We ran ωB97M-V//ωB97X-D3(BJ) on gaseous Pt(CO)3(NMe3) (name: tricarbonyl(trimethylamine)platinum) and found that its Pt 5d contribution to the orbital from which the electron is removed in vertical ionisation is 42 %, its N 2p contribution to the orbital from which the electron is removed in vertical ionisation is 27 %, its C 2p contribution to the orbital from which the electron is removed in vertical ionisation is 8 %, its H 1s contribution to the orbital from which the electron is removed in vertical ionisation is 7 %, its O 2p contribution to the orbital from which the electron is removed in vertical ionisation is 4 % and its root-mean-square (RMS) radius of the orbital from which the electron is removed in vertical ionization is 2.0 Å.